First-principles data

rev-vdW-DF2 run on the reaction AlBr3* → AlBr2* + Br* on Mo(111) (remark: this method missed its lab check) finished: activation energy from the adsorbed reactant = 0.18 eV, transition-state energy relative to the gas-phase reactant = -4.01 eV
RPBE//rev-vdW-DF2 run on elementary step SiCl2N(CH3)2* + * → SiClN(CH3)2* + Cl* on tetragonal WSi2(112) with Si termination finished: activation energy from the adsorbed reactant = 0.20 eV